vanadium disilicide (P6222), freestanding 0.74 nm (10-11) film, [11-2-3] transport at 300 K, 16-atomic-layer slab with two Si-terminated surfaces, each cleaved 0.60 Å above the underlying Si layer | DFT (r2SCAN) (remark: not checked against measurements; magnetic here, unlike the bulk, perhaps spuriously; functionals differ widely on its moments) | ballistic conductance per unit width G/W 2.01 G₀/nm | Sharvin conductance per unit area 0.210 ×10¹⁵ S/m² | ballistic conductance per area normalized to the bulk value 0.479 | conductivity relative to bulk at the same constant relaxation time 0.222 | relative contribution of the majority spin channel to the total ballistic conductance 38 %
niobium metal (Im-3m), freestanding 1.82 nm (111) film, 19 atomic layers thick, [10-1] transport direction, T = 300 K | PBEsol on rescaled r2SCAN geometries (remark: not checked against measurements; functionals differ widely on its moments) | ballistic conductance per width G/W at -0.2 eV relative to the Fermi level 20.4 G₀/nm | ballistic conductance per width G/W at -0.1 eV relative to the Fermi level 17.5 G₀/nm | ballistic conductance per width G/W at +0.1 eV relative to the Fermi level 14.4 G₀/nm | ballistic conductance per width G/W at +0.2 eV relative to the Fermi level 13.1 G₀/nm
ditantalum nitride (P-3m1), freestanding 1.47 nm (0001) film, [1-100] transport at 300 K, 9 atomic layers, two Ta-terminated surfaces with an as-cut outer Ta–N interlayer distance of 1.26 Å | PBEsol + non-self-consistent spin-orbit coupling on rescaled r2SCAN geometries (remark: not checked against measurements) | ballistic conductance per unit width G/W 9.56 G₀/nm | Sharvin conductance per unit area 0.506 ×10¹⁵ S/m² | ballistic conductance per area normalized to the bulk value 0.768 | conductivity relative to bulk at the same constant relaxation time 0.541
Al2 Sc1 (Fd-3m), freestanding 0.62 nm (110) film, 5 atomic layers, Al-terminated on both sides, T = 300 K, transport along [001] | PBEsol on rescaled r2SCAN geometries (remark: not checked against measurements; functionals differ widely on its moments) | ballistic conductance per unit width G/W 5.64 G₀/nm | Sharvin conductance per unit area 0.703 ×10¹⁵ S/m² | ballistic conductance per area normalized to the bulk value 1.32 | conductivity relative to bulk at the same constant relaxation time 1.05
Os (P63/mmc), free-standing 0.65 nm thick (0001) film, 3 atomic layers, with 7.7 Cl atoms/nm² adsorbed in an ordered layer on the top face, 300 K, current along [11-20] | PBEsol + non-self-consistent spin-orbit coupling on rescaled r2SCAN geometries (remark: not checked against measurements; the adsorbed atoms are so close that they probably repel and overlap) | ballistic conductance per width G/W at -0.2 eV relative to the Fermi level 8.93 G₀/nm | ballistic conductance per width G/W at -0.1 eV relative to the Fermi level 8.47 G₀/nm | ballistic conductance per width G/W at +0.1 eV relative to the Fermi level 8.93 G₀/nm | ballistic conductance per width G/W at +0.2 eV relative to the Fermi level 9.18 G₀/nm
TaN (P-6m2), free-standing 1.3 nm thick (0001) film, 9 atomic layers, both faces Ta-terminated, with 6.7 F atoms/nm² adsorbed in an ordered layer on the top face, 300 K, current along [1-100] | DFT (r2SCAN) (remark: not checked against measurements; a slightly lower magnetic state may exist) | ballistic conductance per unit width G/W 5.21 G₀/nm | Sharvin conductance per unit area 0.311 ×10¹⁵ S/m² | ballistic conductance per area normalized to the bulk value 8.68 | conductivity relative to bulk at the same constant relaxation time 7.13
Al3Ir (P63/mmc), free-standing 0.83 nm thick (10-10) film, 7 atomic layers, both faces Al-terminated, 300 K, current along [0001] | PBEsol + non-self-consistent spin-orbit coupling on rescaled r2SCAN geometries (remark: not checked against measurements) | ballistic conductance per unit width G/W 1.57 G₀/nm | Sharvin conductance per unit area 0.146 ×10¹⁵ S/m² | ballistic conductance per area normalized to the bulk value 0.387 | conductivity relative to bulk at the same constant relaxation time 0.239
NbAs (I41md), free-standing 2.95 nm thick (001) film, 20 atomic layers, unlike faces with the top one Nb-terminated, 300 K, current along the more conductive in-plane <100> axis | DFT (r2SCAN) (remark: not checked against measurements; magnetic here, unlike the bulk, perhaps spuriously) | ballistic conductance per unit width G/W 6.42 G₀/nm | Sharvin conductance per unit area 0.169 ×10¹⁵ S/m² | ballistic conductance per area normalized to the bulk value 3.35 | conductivity relative to bulk at the same constant relaxation time 2.65 | relative contribution of the majority spin channel to the total ballistic conductance 50 %